Calculated properties

BaMg<sub>2</sub>P<sub>2</sub> in #139, point defect Te<sub>P</sub>, substituted fraction x = 1/18 by r2SCAN+D3(BJ)-ATM (remark: doubtful) -> ΔE<sub>sub</sub> 0.39 eV